Formula  Space group  Case  Theory  Remark  Result
YCuS$_2$  Pnma  (100)-oriented surface, 6.6 Å film  HSE06  -  conduction band minimum below the vacuum level 3.00 eV
Ga$_3$AlBAs$_5$  Imm2  Pb dopant on an Al site, 1 in 5  LDA  doubtful: it includes the strain energy of another functional's geometry  substitutional energy 2.12 eV
SrMgZn2Ga2  C2/m  -  BEEF-vdW  -  calculated bandgap energy 0.00 eV
Ga$_2$STe$_2$  Imm2  (100)-oriented surface, 10.3 Å film  HSEsol+SOC  doubtful: it includes the strain energy of another functional's geometry  surface formation energy 0.37 J m⁻²
CuC$_2$N$_3$  Cmcm  Sc dopant on a Cu site, 1 in 6  r²SCAN+D3(BJ)  -  average bond length at the dopant site (2 nearest neighbors) 2.149 Å; relative change in volume per atom -10.09 %
PdV2Te6  C2/m  -  r²SCAN+D3(BJ)  -  N(E) within ~0.2 eV of E$_F$ 0.616 states/eV per atom; spin polarisation of the electronic states near the Fermi level 55.56 %; maximum site-projected spin moment 1.835 μB
InRhO3  Pnma  (100) surface, 5.4 Å film  HSE06  -  calculated bandgap energy 1.37 eV
Rb3KZn2SnPb  Pm  -  HSE06  -  calculated bandgap energy 0.64 eV